{"formula": "Ti2NbTe2", "sg": "I4/mmm", "case": "at the lattice parameters of Hf2NbTe2", "xc": "r²SCAN+D3(BJ)", "density of states within about 0.2 eV of the Fermi level [states/eV per atom]": 0.649}
{"formula": "ordered In0.25Ga0.75P0.25Sb0.75", "sg": "Pmm2", "xc": "DFT-r2SCAN", "lattice constant a [Å]": 4.280, "lattice constant b [Å]": 4.283, "lattice constant c [Å]": 12.21, "density [g/cm³]": 5.344, "mean distance to the nearest neighbour [Å]": 2.595}
{"formula": "ordered Sr0.5Ca0.5InSn4", "sg": "C2/m", "xc": "DFT-r2SCAN", "energy of formation [eV per atom]": -0.2}
{"formula": "MgAl2Te4", "sg": "P-42m", "xc": "rMGGAC", "calculated band gap [eV]": 2.5}
{"formula": "Be2PN3", "sg": "Cmc21", "case": "under an applied pressure of 2.5 GPa", "xc": "DFT-HSE06", "calculated band gap [eV]": 6.3}
{"formula": "delafossite CuAlO2", "sg": "R-3m", "case": "+2% axial strain in the [0001] direction", "xc": "DFT-PBEsol", "calculated smallest direct gap [eV]": 2.539}
{"formula": "VRhCo4", "sg": "F-43m", "xc": "DFT-r2SCAN", "remark": "doubtful", "lowest optical phonon at the zone centre (negative if imaginary) [cm⁻¹]": 128.5}
{"formula": "ZrIn2Ga", "sg": "I4/mmm", "case": "under an applied pressure of 0.5 GPa", "xc": "DFT-PBEsol", "remark": "without LO-TO splitting", "top optical phonon [cm⁻¹]": 194}
{"formula": "ZnGa3Al4", "sg": "Imm2", "xc": "PET-OMAD-S (machine-learned potential)", "energy of formation [eV per atom]": 0.0}
{"formula": "In5GaSb5As", "sg": "P3m1", "xc": "DFT-PBEsol", "elastic constant C44 [GPa]": 19.57, "Poisson's ratio (Hill average)": 0.295, "Vickers hardness (empirical estimate) [GPa]": 3.255, "longitudinal speed of sound in a polycrystal [km/s]": 3.622, "transverse speed of sound in a polycrystal [km/s]": 1.954, "elastic Debye temperature [K]": 203.4}
{"formula": "ZrHf3C4", "sg": "Pmmm", "xc": "DFT-r2SCAN", "electron-phonon coupling constant λ": 0.192, "electrons' mean free path at 300 K [nm]": 22.60}
{"formula": "ordered MoSSe0.5Te0.5", "sg": "P3m1", "xc": "DFT (LDA)", "density of states within about 0.2 eV of the Fermi level [states/eV per atom]": 0.347}
{"formula": "NiRe2O8", "sg": "P-3m1", "case": "+1% biaxial strain in the (0001) plane", "xc": "RS-DDH", "calculated band gap [eV]": 5.7}
{"formula": "CoAu2In2", "sg": "P3m1", "xc": "PET-OMat-S (machine-learned potential)", "lowest optical phonon at the zone centre (negative if imaginary) [cm⁻¹]": 64.10}
{"formula": "LaAg4Ga2", "sg": "I4/mmm", "xc": "PET-OMat-S (machine-learned potential)", "volume [Å³ per atom]": 20}
{"formula": "Pt3Al", "sg": "Pm-3m", "case": "+1.6% biaxial strain in the (110) plane", "xc": "HISS+SOC", "density of states within about 0.2 eV of the Fermi level [states/eV per atom]": 0.466, "mean Fermi velocity [10⁵ m/s]": 4.353, "energy relative to the unstrained cell [meV/atom]": 9.487, "mean in-plane stress, positive in tension [GPa]": 6.802}
{"formula": "ScGe", "sg": "Cmcm", "case": "biaxial ε∥ = -0.8%, (001) plane", "xc": "DFT-r2SCAN", "volume [Å³ per atom]": 19}
{"formula": "Rb2SrPb2Se4", "sg": "C2/m", "xc": "DFT-r2SCAN", "hole mass (harmonic mean over directions) [m_e]": 1.047}
{"formula": "Hf4CN", "sg": "I-4m2", "xc": "HISS", "calculated band gap [eV]": 0.0}
{"formula": "Ca2Ni3As", "sg": "R-3m", "case": "at the lattice parameters of Ca2Rh3As", "xc": "DFT-HSE06", "lowest optical phonon at the zone centre (negative if imaginary) [cm⁻¹]": 77.64}
{"formula": "ordered Nb2.5Ta0.5Ir", "sg": "P-4m2", "xc": "LAK", "density of states within about 0.2 eV of the Fermi level [states/eV per atom]": 0.451}
{"formula": "BaSr5S2Se4", "sg": "C2/m", "xc": "PET-OMAD-S (machine-learned potential)", "volume [Å³ per atom]": 30}
{"formula": "BiSbAs2", "sg": "R3m", "case": "+1% axial strain in the [1-100] direction", "xc": "HSE06+D3(BJ)", "calculated band gap [eV]": 0.0}
{"formula": "ordered HgS0.25Se0.25Te0.5", "sg": "I-42m", "xc": "DFT-PBEsol", "shear modulus (Hill average) [GPa]": 13.07, "Young's modulus (Hill average) [GPa]": 35.94, "elastic constant C11 [GPa]": 58.62, "elastic constant C12 [GPa]": 42.92, "elastic constant C13 [GPa]": 42.34, "elastic constant C33 [GPa]": 58.04}
{"formula": "Al2Se5", "sg": "I4/m", "case": "+1% axial strain in the [100] direction", "xc": "DFT-HSE06", "calculated smallest direct gap [eV]": 2.526}
{"formula": "ordered In0.2Ga0.8P0.4Sb0.6", "sg": "R3m", "case": "under an applied pressure of 1 GPa", "xc": "PET-MAD-S 1.6 (machine-learned potential)", "remark": "without LO-TO splitting", "top optical phonon [cm⁻¹]": 363}
{"formula": "rhombohedral MoS2", "xc": "PBEsol+DMFT", "largest lasting moment of a d shell in the paramagnet [μB]": 0.032, "largest instantaneous moment of a d shell [μB]": 1.726}
{"formula": "Al6P3AsSb2", "sg": "P3m1", "case": "-0.5% uniaxial strain along [0001]", "xc": "mBEEF", "volume [Å³ per atom]": 24}
{"formula": "Zr3Ga", "sg": "Pmmn", "case": "at the lattice parameters of Ti3Ga", "xc": "DFT-PBEsol", "density of states within about 0.2 eV of the Fermi level [states/eV per atom]": 0.927}
{"formula": "Cd5HgTe6", "sg": "P31m", "xc": "DFT-PBEsol", "lowest optical phonon at the zone centre (negative if imaginary) [cm⁻¹]": 24.81, "mean lattice thermal conductivity at 300 K [W/(m K)]": 2.182, "lattice thermal conductivity along the c axis at 300 K [W/(m K)]": 2.445, "mean lattice thermal conductivity at 300 K with a single isotope of each element [W/(m K)]": 2.193}
{"formula": "MnHgSe2", "sg": "R-3m", "xc": "DFT (LDA)", "calculated band gap [eV]": 0.0}
{"formula": "cinnabar (HgS)", "sg": "P3221", "case": "+2% biaxial strain in the (0001) plane", "xc": "PET-OMAD-S+D3(BJ) (machine-learned potential)", "lowest optical phonon at the zone centre (negative if imaginary) [cm⁻¹]": 35.03}